Simulation summary

When wurtzite AlN co-doped with Ca (16.7% of cation sites) and Ti (16.7% of cation sites) (relaxed lattice parameters and positions (zero stress), one Al<sub>32</sub>Ca<sub>8</sub>Ti<sub>8</sub>N<sub>48</sub> SQS, no configurational averaging) is calculated with HSE06 (remark: the same calculation in r2SCAN+rVV10 missed its lab check), the k<sub>t</sub>^2 is 5.7 %.

We ran binary-encounter-Bethe (BEB) theory on Hartree-Fock orbitals with an ωB97M-V threshold on gaseous norbornadiene (name: bicyclo[2.2.1]hepta-2,5-diene) (remark: not checked against measurements) and found that its ionization rate constant K<sub>iz</sub> for Maxwellian electrons at T<sub>e</sub> = 2 eV is 5.1e-16 m³/s, its ionization rate constant K<sub>iz</sub> for Maxwellian electrons at T<sub>e</sub> = 3 eV is 3.6e-15 m³/s, its ionization rate constant K<sub>iz</sub> for Maxwellian electrons at T<sub>e</sub> = 5 eV is 2.1e-14 m³/s and its ionization rate constant K<sub>iz</sub> for Maxwellian electrons at T<sub>e</sub> = 10 eV is 1.1e-13 m³/s.

We ran rev-vdW-DF2//r²SCAN+rVV10 on H2O2 adsorbed on bare monoclinic HfO2(-111) (coverage 0.76 per nm², reacted: split into O2H (on Hf) and H (on O), 1 O-H bond opened) (remark: other products may be lower) and found that its reaction energy for chemisorption from the gas, with reaction at the surface (negative = exothermic) is -1.99 eV.

When an O atom (bonded to 2 Ga and 2 Zn; to 1 Ga and 2 Zn without the defect; 3.86 Å from the defect) at an O vacancy (charge +2; the missing O was bonded to 1 Ga and 3 Zn; nearest metals Ga at 2.1 Å, Zn at 2.2 Å, Zn at 2.2 Å, Zn at 2.2 Å and Ga at 3.0 Å) in amorphous Ga-Zn oxide (Ga:Zn = 1:1) is calculated with r²SCAN (remark: not checked against measurements; a learned potential made the glass; includes a lasting rearrangement of the glass; without the cell's charged background, about 0.2 eV higher per unit of positive charge; with the core hole its sign may differ), the O 1s XPS binding energy shift (initial-state approximation) referenced to the mean of all O sites in the defect-free film is 0.07 eV and the O 1s BE shift (initial state only, same atom, defective minus pristine) is 0.30 eV.

When the acid dissociation [Co(H<sub>2</sub>O)<sub>6</sub>]²⁺ ⇌ [Co(OH)(H<sub>2</sub>O)<sub>5</sub>]⁺ + H⁺ in water is calculated with PBE0-D3(BJ)/SMD//B3LYP-D4 with no outer waters and a literature proton hydration energy (remark: the same calculation in ωB97M-V/SMD missed its lab check; the method's mean absolute error on like measurements is 4.1 log units), the acid dissociation constant (pKa) at 25 °C is 10.7.

When D022 TaNi3 (space group I4/mmm) is calculated with r²SCAN (remark: not checked against measurements), the G/A (ballistic) across (001) is 0.521 ×10¹⁵ S/m², the G/A (ballistic) across (100) is 0.551 ×10¹⁵ S/m², the G/A (ballistic) across (110) is 0.599 ×10¹⁵ S/m², the G/A (ballistic) across (101) is 0.545 ×10¹⁵ S/m², the G/A (ballistic) across (111) is 0.590 ×10¹⁵ S/m² and the ballistic conductance per area, mean over all planes is 0.561 ×10¹⁵ S/m².

When MoCl5 adsorbed on a full inhibitor layer of (dimethylamino)trimethylsilane (bound by SiMe3(NMe2) + H* → SiC3H9* + C2H7N; 2.7 per nm²) on amorphous Al2O3 with 7.2 OH per nm² (1.11 nm² cell) is calculated with r²SCAN+rVV10 (remark: one patch of a glass that a learned potential made; the slab has a lower form), the closest Cl···H contact, Cl of the molecule to H of the surface is 2.34 Å, the height of the precursor's Mo relative to the undisturbed layer's topmost non-H atom is 0.6 Å and the net Bader charge on the adsorbed molecule is -0.03 e.

When Cu on the Al site in CuAl (space group C2/m, #12) (Al site, Wyckoff position 4i, nearest neighbor Cu at 2.50 Å, β = 125°) is calculated with PBEsol + dilute-defect thermodynamics (remark: not checked against measurements), the low-T effective defect formation energy, E<sub>f</sub>^eff, for the on-stoichiometry crystal is 0.99 eV.

When gaseous C5Me5 (name: pentamethylcyclopentadienyl radical) is calculated with ωB97X-D3(BJ), the zero-point vibrational energy is 5.959 eV.

We ran ωB97M-V/SMD//B3LYP-D4 on the third transition state in the aqueous oxidation of the Si-Si bond of Si(GeH3)(SiH3)(OH)-SiH3 (a cluster model of SiGe) by peracetic acid (3 further explicit waters, etchant at 1 mol/L, multistep oxidation; at this point: Si-O forms, Si-Si breaks, O-O breaks and 3 H transfers) and found that its bond order (Wiberg) of the Si–Si linkage to the departing fragment is 0.77, its IAO charge on the central Si atom is 0.77 e and its leaving-silicon IAO charge is 0.36 e.

When the gas-phase reaction AlH2(dmap) → AlH(CH3N(CH2)CH2CH(CH3)O) + H2 (dmap: 1-dimethylamino-2-propoxide) is calculated with RPBE//PBE0-D3(BJ) (remark: the same calculation in ωB97M-V missed its lab check on main-group barriers), the transition-state enthalpy relative to reactants at 298 K, one step is 196.7 kJ/mol.

We ran rev-vdW-DF2 on the reaction Ti(N(CH3)2)Cl* → Ti(N(CH3)2)* + Cl* on Al-terminated Al3Ti(110) (remark: this method puts whole depositions too far uphill; the program warned about an electronic state) and found that its surface reaction energy ΔE, each adsorbate in its own cell is 0.93 eV.

When an In atom (bonded to 6 O at 2.09 to 2.38 Å) in amorphous InGaZnO<sub>4</sub> (pristine structure from quench run 2) is calculated with r²SCAN (remark: such values missed their lab check, which had only other elements; a learned potential made the glass), the ¹¹⁵In nuclear quadrupole coupling constant (C_Q) is 195 MHz and the asymmetry parameter of the nuclear quadrupole interaction is 0.85.

We ran r²SCAN on Pd on Si's site in β-Si3N4 (space group P63/m) (net spin 2 μB at charge 0 and 3 μB at charge -1) (remark: the spin is unsure; a lower electronic state was found; such energies were too low in their lab check) and found that its vertical photoluminescence energy for electron capture at charge 0 is 3.19 eV, its vertical optical transition energy for electron ionization at q = -1 is 4.49 eV, its vertical emission energy for recombination of a valence band hole with the defect in charge state -1 is 0.50 eV and its vertical excitation energy from the VBM to the defect level, initial charge state 0 is 1.80 eV.

We ran HSE06-D3(BJ)//r²SCAN+rVV10 on the reaction Zr(C2H5)3* + F* + Zn(C2H5)2(g) → Zr(C2H5)4* + ZnF(C2H5)(g) at a top Zr atom (originally bonded to already come out onto the surface, 6.4 Å from its site, and has 6 F) on F-terminated m-ZrO<sub>2</sub>(-111) (18.0 F nm⁻²) (reconstructed surface, 1.33 nm² cell) (remark: not checked against measurements; includes a rearrangement of the surface; the surface has many rebuilt forms, and lower ones may exist; the surface is metastable, as it has a lower form) and found that its ligand uptake energy (negative = exothermic) is 1.40 eV.

When an F atom (bonded to Al of the surface) of adsorbed atomic F on bare NiAl(110) (coverage 1.08 per nm²) is calculated with r²SCAN+rVV10, the interatomic distance of the F-Al bond (adsorbate to substrate) is 1.68 Å and the Δz above the uppermost heavy atom of the adsorbate-free surface is 1.9 Å.

We ran rev-vdW-DF2//r²SCAN+rVV10 on the etch step (*Si)2GeF2 + HF(g) → (*Si)GeF3 + *SiH (HF breaking the Ge-Si back bond; once the site has reacted with 1 HF) on Si<sub>0.5</sub>Ge<sub>0.5</sub>(100)-(2×1), with one H on each dimer atom (1.22 nm² cell, Ge site starting with 1.74 and 1.76 Å bonds to F and 2.39 and 2.39 Å bonds to Si) (remark: not checked against measurements; one random arrangement of the alloy) and found that its reactant adsorption energy before reaction (negative means binding) is -0.40 eV and its reaction energy with the separated reactants as the zero of energy is -0.21 eV.

When a pair of neutral Ge and Pb atoms in vacuum (CM-frame energies, classical scattering off the repulsive wall of the lowest electronic state found) is calculated with scalar-relativistic MP2 (remark: not checked against measurements), the momentum transfer cross-section σ<sub>mt</sub> at a collision energy of 100 eV is 4.86 Å² and the momentum transfer cross-section σ<sub>mt</sub> at a collision energy of 300 eV is 3.20 Å².

We ran RPBE on molybdenum (space group Im-3m, #229) (tensile axis ∥ [221], all other σ<sub>ij</sub> = 0) and found that its tensile stress (true) at 1% extension is 2.55 GPa, its tensile stress (true) at 2.5% extension is 6.16 GPa, its tensile stress (true) at 5% extension is 11.5 GPa, its tensile stress (true) at 7.5% extension is 15.9 GPa, its tensile stress (true) at 10% extension is 19.5 GPa and its tensile stress (true) at 12.5% extension is 22.1 GPa.

When NaZnSb (space group P4/nmm) (r2SCAN structure) is calculated with r²SCAN+SOC (remark: its Fermi surface is small, so slight doping could change this greatly; it has a gap, or nearly one, in some functional, so may be no metal), the v<sub>F</sub> (Fermi-surface average) is 4.75 ×10⁵ m/s.

When an O vacancy in a stack of monoclinic HfO2(010) between Mo(110) electrodes with 5.6 more O per nm² (4.7 Å from the electrode's outer plane at interface 2, in the monoclinic HfO2, at a site bonded to 3 Hf, 9.4×10¹³ per cm²) is calculated with LAK (remark: one site in one model), the charge state at the electrode Fermi level is 1 e and the ΔN<sub>Bader</sub> of the electrode due to the defect (positive for electrons gained) is 0.40.

When Zn on Si's site next to interstitial Cu in diamond cubic Si (space group Fd-3m) (charge 0, spin 1/2, about Cs symmetry, nucleus: Cu with 1 Zn at 2.32 Å and 7 Si at 2.52 to 2.89 Å, part of the defect, 2.53 Å from the atom with the most spin) is calculated with HSE06 (remark: not checked against measurements; the sign means little, as η is near 1), the C<sub>Q</sub>(⁶³Cu) is -10.1 MHz and the nuclear quadrupole coupling asymmetry η is 0.94.

We ran ωB97M-V//ωB97X-D3(BJ) on gaseous P(NCO)3 (name: tris(isocyanato)phosphine) and found that its energy of the relaxed cation relative to the cation at the neutral geometry is -0.74 eV.

When 3-atom tungsten cluster on the (111) surface of aluminum (lowest total energy among the structures sampled, no cluster-surface reaction) is calculated with RPBE (remark: the same calculation in r2SCAN+rVV10 missed its lab check), the binding energy per atom relative to isolated adatoms (positive = bound) is 1.63 eV, the excess energy per atom relative to the bulk metal is 2.41 eV and the per-atom atomisation energy of the adsorbed cluster into gas-phase atoms, leaving the clean slab is 5.24 eV.

We ran rev-vdW-DF2 on r²SCAN+rVV10 geometries on one Li atom on free-standing pristine monolayer h-BN, at 6% biaxial tension (remark: not checked against measurements) and found that its trans-sheet penetration energy barrier measured from the as-landed position is 4.18 eV.

We ran r²SCAN+rVV10 on one CO2 molecule in carbon-doped oxide (SiCOH) with one CH3 per Si (amorphous Si<sub>22</sub>C<sub>22</sub>O<sub>33</sub>H<sub>66</sub> model) (single-cell bottleneck, center-to-nearest-atom distance 2.23 Å in the pristine glass, closest approach 2.40 Å between O and H, evaluated at the transition state) (remark: the glass is a bond-switching model; one of the path's saddles is unconfirmed, so the barrier may be too low) and found that its harmonic vibrational frequency of the guest's 7th highest mode with the glass atoms frozen is 60 cm⁻¹.

We ran PBEsol on rescaled r²SCAN geometries on a free-standing 0.67 nm thick (110) film of Rh (space group Fm-3m) (5 atomic layers, 300 K, current along [1-10]) (remark: not checked against measurements; functionals differ widely on its moments) and found that its ballistic electrical conductance per unit transverse length is 16.0 G₀/nm, its area-specific ballistic conductance G<sub>bal</sub>/A is 1.86 ×10¹⁵ S/m², its Sharvin conductance per unit area relative to the bulk value is 0.800 and its relative conductivity σ/σ<sub>bulk</sub> (constant-τ approximation, same τ for both) is 0.572.

We ran r²SCAN on interstitial O at the IrAl(110)/Ta-terminated WC-type TaN(0001) interface (1.14 nm² of interface per solute atom, surface cell ratio 9:16, relative rotation 5.9°, residual TaN strain -0.4% / -4.2%) (remark: not checked against measurements; an idealized interface, with no sites tried inside the TaN; the host has moments that may be an artifact; the conductor would break within itself first) and found that its E<sub>seg</sub>^FS, interstitial solute from bulk IrAl to the TaN fracture surface (negative = bound) is -6.65 eV.

We ran ωB97M-V//r²SCAN+rVV10 on the reaction Hf* + F* + Al(CH3)3(g) → Hf(CH3)* + AlF(CH3)2(g) at a top Hf atom (originally bonded to 6 F) on amorphous HfF<sub>4</sub> (surface area of 1.39 nm² per cell) (remark: not checked against measurements; one site of one small amorphous model) and found that its ligand uptake energy (negative = exothermic) is 0.16 eV.

When the reaction Mg(C5H5)2(g) → MgC5H5* + C5H5* (dissociative adsorption; MgC5H5 goes to the Ga atom and C5H5 to the As atom) at two top atoms that surface each other across a trough (bare Ga and bare As) on GaAs(110) surface without adsorbates (A = 1.35 nm² per surface cell) is calculated with rev-vdW-DF2//r²SCAN+rVV10 (remark: r2SCAN+rVV10 missed its lab check on barriers; a lower path may exist), the forward barrier from an intermediate state is 2.04 eV, the apparent activation energy (TS relative to the separated reactants) is 1.25 eV, the E<sub>a</sub>,rev is 0.44 eV and the overall reaction barrier, maximum energy rise from any state to a subsequent state is 2.04 eV.

When the embedded four-layer slab with hexagonal stacking on (111) in cadmium sulfide (space group F-43m, #216) (for the two interfaces together) is calculated with LDA on r²SCAN geometries (remark: not checked against measurements), the fault energy per unit area is -8.7 mJ/m².

We ran PBE0-D3(BJ) on gaseous LaCl (remark: a ground state's spin is unsure) and found that its La-Cl bond distance, center to ligand is 2.512 Å, its intrinsic atomic orbital charge on the central La is 0.31 e and its atoms-in-molecules (AIM) charge of the central La atom is 0.70 e.